Calculated properties

HSE06 ΔSCF on r2SCAN+rVV10 geometries predicts that a C atom (in C6H17HfN2O; bonded to 2 H, N and C; 2.5 Å above the adsorbate-free surface's top heavy atom) of the adsorbed product of the step O-Hf(NEtMe)3* + H2O → O-Hf(NEtMe)2(OH)* + HNEtMe (earlier: Hf(NEtMe)4 binds at O-H and loses NEtMe as HNEtMe) on amorphous HfO2 with 6.7 OH per nm² (coverage 0.84 per nm²) (remark: its lab check passed, but had no case like this; one small patch, and a learned potential made the glass; the product may have lower forms) has a C 1s binding energy (referenced to the vacuum level of the adsorbate-free surface, calibrated to one measured line) of 289.77 eV.